First-principles data

Calculations on the reaction O-H* + InMe3 → O-InMe2* + CH4 (InMe3 = trimethylindium) at a full inhibitor layer of aniline (bound by aniline + OH* → C6H6N* + H2O; 4.5 per nm²), less one molecule per cell, on a-Al2O3 with a surface OH coverage of 7.2 per nm² (1.11 nm² cell) with HSE06-D3(BJ)//r2SCAN+rVV10 (remark: not checked against measurements; one patch of a glass that a learned potential made; the slab has a lower form) yield an apparent activation energy relative to the separated reactants of 0.22 eV, a reaction barrier from the adsorbed state of 1.37 eV, a ΔE_TS = E_TS(with inhibitor) − E_TS(without inhibitor), best site on each surface of 1.05 eV, an adsorbed-product state energy with respect to the isolated reactants of -1.26 eV and a net reaction energy with reactants and products at infinite separation of -1.59 eV.

Calculations on the reaction O-H* + InMe3 → O-InMe2* + CH4 (InMe3 = trimethylindium) at a full inhibitor layer of aniline (bound by aniline + OH* → C6H6N* + H2O; 4.2 per nm²), less one molecule per cell, on a-HfO2 with a surface OH coverage of 6.7 per nm² (1.19 nm² cell) with optB88-vdW//r2SCAN+rVV10 (remark: not checked against measurements; one patch of a glass that a learned potential made) yield an apparent activation energy relative to the separated reactants of -0.37 eV, a reaction barrier from the adsorbed state of 0.51 eV, a ΔE_TS = E_TS(with inhibitor) − E_TS(without inhibitor), best site on each surface of 0.37 eV, an adsorbed-product state energy with respect to the isolated reactants of -2.17 eV and a net reaction energy with reactants and products at infinite separation of -1.92 eV.

Calculations on the reaction O-[C10H23Si]* + Hf(NMe2)4 → O-Hf(NMe2)3* + [C10H23Si]NMe2 (Hf(NMe2)4 = tetrakis(dimethylamido)hafnium) at a full inhibitor layer of (dimethylamino)dimethyl(octyl)silane (bound by SiMe2(nOct)(NMe2) + H* → SiC10H23* + C2H7N; 2.8 per nm²) on a-SiO2 with a surface OH coverage of 4.1 per nm² (1.45 nm² cell) with optB88-vdW//r2SCAN+rVV10 (remark: not checked against measurements; one patch of a glass that a learned potential made; the slab has a lower form) yield an apparent activation energy relative to the separated reactants of 1.68 eV, a reaction barrier from the adsorbed state of 3.00 eV, an adsorbed-product state energy with respect to the isolated reactants of 0.89 eV and a net reaction energy with reactants and products at infinite separation of 0.89 eV.

With optB88-vdW//r2SCAN+rVV10, we obtain for the reaction Mo(PhEt)2 → C16H19Mo* + H* (by C-H scission; Mo(PhEt)2 = bis(ethylbenzene)molybdenum) on clean (0001) surface of cobalt (1.47 nm² cell) (remark: r2SCAN+rVV10 missed its lab check on barriers; a higher saddle may lie on the way; a lower path may exist; a structure isn't fully relaxed) an apparent activation energy relative to the separated reactants of -1.15 eV.

Calculations on the reaction HfCl4 → HfCl3* + Cl* at a full inhibitor layer of (dimethylamino)dimethyl(3,3,3-trifluoropropyl)silane (bound by SiMe2(C2H4CF3)(NMe2) → SiC6H13NF3* + CH3*; 1.3 per nm²), less one molecule per cell, on bare W(110) (1.48 nm² cell) with optB88-vdW//r2SCAN+rVV10 (remark: not checked against measurements) yield an apparent activation energy relative to the separated reactants of -2.40 eV, a reaction barrier from the adsorbed state of 0.23 eV, a ΔE_TS = E_TS(with inhibitor) − E_TS(without inhibitor), best site on each surface of 0.05 eV and an adsorbed-product state energy with respect to the isolated reactants of -2.67 eV.

Calculations on the reaction [C4H9S]* + TiBr4 → Br* + [C4H9S]TiBr3 at a full inhibitor layer of butanethiol (bound by BuSH → C4H9S* + ½ H2; 5.6 per nm²) on pristine TiN(100) (1.78 nm² cell) with rev-vdW-DF2//r2SCAN+rVV10 (remark: not checked against measurements; a higher saddle may lie on the way; from a constrained structure, not a true saddle; the reference layer relaxed to a lower form; the top may be a constrained point on the way into the layer) yield an apparent activation energy relative to the separated reactants of 2.86 eV.

Calculations on the reaction MoCl5 → MoCl4* + Cl* at a full inhibitor layer of butanethiol (bound by BuSH → C4H9S* + ½ H2; 5.0 per nm²), less one molecule per cell, on Mo(110) + (2×1)-O(3-fold hollow) at θ = 1/2 (1.82 nm² cell) with rev-vdW-DF2//r2SCAN+rVV10 (remark: not checked against measurements; an unconfirmed saddle; the reference layer relaxed to a lower form) yield an apparent activation energy relative to the separated reactants of -1.02 eV.

Calculations on the reaction Ru(tmm)(CO)3 → Ru(tmm)(CO)2* + CO (Ru(tmm)(CO)3 = tricarbonyl(trimethylenemethane)ruthenium) at a full inhibitor layer of butanethiol (bound by BuSH + NH2* → C4H9S* + NH3; 3.4 per nm²) on Si(100)-(2×1), with one NH2 and one H on each dimer, and every NH2 on the same side of the row (1.18 nm² cell) with optB88-vdW//r2SCAN+rVV10 (remark: not checked against measurements; a higher saddle may lie on the way) yield an apparent activation energy relative to the separated reactants of 1.62 eV, a reaction barrier from the adsorbed state of 2.23 eV and a ΔE_TS = E_TS(with inhibitor) − E_TS(without inhibitor), best site on each surface of 0.63 eV.

With rev-vdW-DF2//r2SCAN+rVV10, we obtain for the reaction HfCp2Me2 → C12H15Hf* + H* (by C-H scission; HfCp2Me2 = bis(cyclopentadienyl)dimethylhafnium) at a full inhibitor layer of bis(dimethylamino)dimethylsilane (bound by SiMe2(NMe2)2 → SiC6H17N2* + ½ H2; 1.9 per nm²), less one molecule per cell, on clean (0001) surface of ruthenium (1.57 nm² cell) (remark: not checked against measurements) an apparent activation energy relative to the separated reactants of -0.70 eV, a reaction barrier from the adsorbed state of 0.54 eV, a ΔE_TS = E_TS(with inhibitor) − E_TS(without inhibitor), best site on each surface of 0.34 eV and an adsorbed-product state energy with respect to the isolated reactants of -1.47 eV.

Calculations on the reaction N-H* + Ru(EtCp)2 → N-Ru(EtCp)* + EtCpH (Ru(EtCp)2 = bis(ethylcyclopentadienyl)ruthenium) at a full inhibitor layer of (dimethylamino)trimethylsilane (bound by SiMe3(NMe2) + H* → SiC3H9* + C2H7N; 2.5 per nm²) on amorphous Si2N2O substrate exposing 1.7 NH2, 3.4 OH and 3.4 NH sites per square nanometer (1.18 nm² cell) with r2SCAN+rVV10 (remark: not checked against measurements; a higher saddle may lie on the way; from a constrained structure, not a true saddle; its edge-sharing tetrahedra may be unusually reactive; one patch of a glass that a learned potential made; the slab has a lower form) yield an apparent activation energy relative to the separated reactants of 2.83 eV, a reaction barrier from the adsorbed state of 3.51 eV and a ΔE_TS = E_TS(with inhibitor) − E_TS(without inhibitor), best site on each surface of 1.57 eV.

Calculations on the reaction C4H11O3Si* + H2 → Si(nBu)(OH)3 + H* at a full inhibitor layer of butyltrihydroxysilane (bound by Si(nBu)(OH)3 → SiC4H11O3* + ½ H2; 5.4 per nm²) on clean (111) surface of copper (1.48 nm² cell) with RPBE//r2SCAN+rVV10 (remark: r2SCAN+rVV10 missed its lab check on layers' densities and losses; the reference surface relaxed to a lower form; the saddle may be that of another motion; the top comes before the co-reactant splits) yield an apparent activation energy relative to the separated reactants of 1.80 eV and a highest energy barrier from a minimum lying on the path itself of 1.44 eV.

With rev-vdW-DF2//r2SCAN+rVV10, we obtain for the reaction O-H* + Ru(EtCp)2 → O-Ru(EtCp)* + EtCpH (Ru(EtCp)2 = bis(ethylcyclopentadienyl)ruthenium) at a full inhibitor layer of (dimethylamino)trimethylsilane (bound by SiMe3(NMe2) + H* → SiC3H9* + C2H7N; 2.8 per nm²), less one molecule per cell, on hydroxylated wurtzite ZnO(0001), with 5.6 bridging OH per nm² (1.44 nm² cell) (remark: not checked against measurements; an unconfirmed saddle; the polar slab has an unscreened field) an apparent activation energy relative to the separated reactants of 1.64 eV, a reaction barrier from the adsorbed state of 2.48 eV and a ΔE_TS = E_TS(with inhibitor) − E_TS(without inhibitor), best site on each surface of 0.62 eV.

With r2SCAN+rVV10, we obtain for the reaction Ru(EtCp)2 → C14H17Ru* + H* (by C-H scission, on the surface's metal atoms; Ru(EtCp)2 = bis(ethylcyclopentadienyl)ruthenium) at a full inhibitor layer of (dimethylamino)trimethylsilane (bound by SiMe3(NMe2) → SiC5H14N* + ½ H2; 2.0 per nm²), less one molecule per cell, on bare W2N(001) with the tetragonal β-Mo2N structure (1.46 nm² cell) (remark: not checked against measurements; an unconfirmed saddle; its electronic state is in doubt; the slab has a lower form) an apparent activation energy relative to the separated reactants of -0.59 eV, a reaction barrier from the adsorbed state of 0.54 eV and a ΔE_TS = E_TS(with inhibitor) − E_TS(without inhibitor), best site on each surface of 3.63 eV.

With HSE06-D3(BJ)//r2SCAN+rVV10, we obtain for the reaction O-H* + MoO2Cl2 → O-MoO2Cl* + HCl at a full inhibitor layer of 3-hexyne (bound by hexyne + H* → C6H11*; 2.7 per nm²) on native oxide of tungsten, modeled as amorphous WO3 with 4.1 OH per nm² (1.46 nm² cell) (remark: not checked against measurements; from a constrained structure, not a true saddle; one patch of a glass that a learned potential made) an apparent activation energy relative to the separated reactants of 1.24 eV, a reaction barrier from the adsorbed state of 1.89 eV and a ΔE_TS = E_TS(with inhibitor) − E_TS(without inhibitor), best site on each surface of 1.56 eV.

With r2SCAN+rVV10, we obtain for the reaction [C6H6N]* + Ru(tmm)(CO)3 → [C6H6N]Ru(tmm)(CO)2* + CO (Ru(tmm)(CO)3 = tricarbonyl(trimethylenemethane)ruthenium) at a full inhibitor layer of aniline (bound by aniline + OH* → C6H6N* + H2O; 4.3 per nm²), less one molecule per cell, on amorphous InGaZnO4 with 6.9 OH per nm² (1.16 nm² cell) (remark: not checked against measurements; a higher saddle may lie on the way; a spectator ligand has slipped on or left its metal; one patch of a glass that a learned potential made; the slab has a lower form) an apparent activation energy relative to the separated reactants of 2.63 eV and a reaction barrier from the adsorbed state of 3.33 eV.